Q: What does r2SCAN+rVV10 give for H2 adsorbed on amorphous Si3N4 with 4.3 NH2 and 4.3 NH per nm², carrying the product of N-H* + Ru(acac)3 → N-Ru(acac)2* + Hacac (surface cell area 2.33 nm²) (remark: one patch of a glass that a learned potential made; the slab has a lower form)?
A: The change in the cell's dipole moment on adsorption (positive if its positive end points outward) is -0.01 e Å, the zero-point correction to the adsorption energy is 0.05 eV and the harmonic entropy of adsorption (250 °C, 1 bar) is -73 J/(mol K).

Q: What does r2SCAN+rVV10 give for H2 adsorbed on methylated amorphous SiO2 (a model of SiOCH), with 2.8 Si-CH3 and 1.4 OH per nm², carrying the product of O-H* + Ru(dmpd)2 → O-Ru(dmpd)* + Hdmpd (surface cell area 1.45 nm²) (remark: one patch of a glass that a learned potential made; the precursor's own reaction is doubtful; the slab may have a lower form)?
A: The change in the cell's dipole moment on adsorption (positive if its positive end points outward) is -0.23 e Å, the zero-point correction to the adsorption energy is 0.16 eV and the harmonic entropy of adsorption (250 °C, 1 bar) is -122 J/(mol K).

Q: What does r2SCAN+rVV10 give for H2 adsorbed on a full inhibitor layer of butylamine (bound by BuNH2 → C4H10N* + ½ H2; 5.6 per nm²) on TiN(100) (clean surface) (surface cell area 1.78 nm²)?
A: The change in the cell's dipole moment on adsorption (positive if its positive end points outward) is 0.00 e Å, the change in work function on adsorption is 0.00 eV, the zero-point correction to the adsorption energy is 0.15 eV and the harmonic entropy of adsorption (250 °C, 1 bar) is -115 J/(mol K).

Q: What does r2SCAN+rVV10 give for tricarbonyl(trimethylenemethane)ruthenium adsorbed on OH-terminated monoclinic HfO2(-111) (2.3 terminal and 2.3 bridging OH nm⁻²) (surface cell area 1.31 nm²)?
A: The change in the cell's dipole moment on adsorption (positive if its positive end points outward) is 0.49 e Å, the zero-point correction to the adsorption energy is 0.03 eV and the harmonic entropy of adsorption (250 °C, 1 bar) is -189 J/(mol K).